DFT results

According to r2SCAN+SOC, orthorhombic TlCu$_2$NbS$_4$ (Ama2) has a heat of formation of -0.75 eV atom⁻¹. At the GGA-PBEsol level, rhombohedral Al$_4$P$_3$Bi (R3m) shows an average DOS within approximately ±0.2 eV of the Fermi level of 0.125 states/eV per atom, an isotropic shear modulus μ (Hill approximation) of 29.37 GPa, an E$_{VRH}$ of 77.35 GPa, a stiffness matrix element C11 of 110.6 GPa, a stiffness matrix element C12 of 50.30 GPa and a stiffness matrix element C13 of 44.28 GPa. According to HSE, tetragonal AlN (P4$_2$/mnm) (-1% (110) biaxial strain) has a calculated E$_g$ of 5.34 eV. In experiments on unstrained AlN (wurtzite, P63mc), the band gap is 6.0 eV (300 K). According to r²SCAN, monoclinic SrTeF$_6$ (C2/m) has a mean atomic volume of 22.6 Å^3/atom. According to r²SCAN, tetragonal ordered Cs$_{0.5}$Rb$_{0.5}$LiTe (P4mm) has a conduction-band effective mass of 0.27 mₑ. At the LDA level, hexagonal GeS$_2$ (P6$_3$/mmc) shows an average DOS within approximately ±0.2 eV of the Fermi level of 0.470 states/eV per atom. At the rVV10 level, trigonal TiP$_2$O$_6$F$_2$ (P$\bar{3}$m1) (+0.75% (0001) biaxial strain) (remark: without LO-TO splitting) shows a highest Γ-point phonon frequency of 1096 cm-1. At the GGA-PBEsol level, tetragonal CsZnTlF$_4$ (I4mm) shows a mean atomic volume of 18.0 Å^3/atom. According to GGA-PBEsol, BaMgAg2Al (I-4m2) has an average DOS within approximately ±0.2 eV of the Fermi level of 0.567 states/eV per atom, an isotropic shear modulus μ (Hill approximation) of 14.63 GPa, an E$_{VRH}$ of 39.92 GPa, a stiffness matrix element C11 of 63.53 GPa, a stiffness matrix element C12 of 41.74 GPa and a stiffness matrix element C13 of 42.73 GPa. At the EV93 level, TaCu3 (Pm-3m) shows a calculated E$_g$ of 0.00 eV. According to LDA, triclinic RbGaGeBrCl$_5$ (P1) has a conduction-band effective mass of 0.81 mₑ. According to LDA, orthorhombic IrGa$_2$ (Immm) has an average DOS within approximately ±0.4 eV of the Fermi level of 0.403 states/eV per atom.